DFT results

We ran r²SCAN on Cl substituting for Te in kotulskite (PdTe) [P63/mmc] (1 in 24) (remark: doubtful) and found that its density of states within about 0.4 eV of the Fermi level is 0.434 states/eV per atom.

We ran r²SCAN on gray antimony (Sb) and found that its density of states within about 0.4 eV of the Fermi level is 0.153 states/eV per atom.

When Hf substituting for La (14-fold site) in La2Pd3NiGa2 [P3m1] (1 in 8) is calculated with HSE06, the density of states within about 0.4 eV of the Fermi level is 0.453 states/eV per atom.

We ran LDA on triclinic Fe$_{5}$Mn [P1, #1] and found that its density of states within about 0.4 eV of the Fermi level is 1.229 states/eV per atom.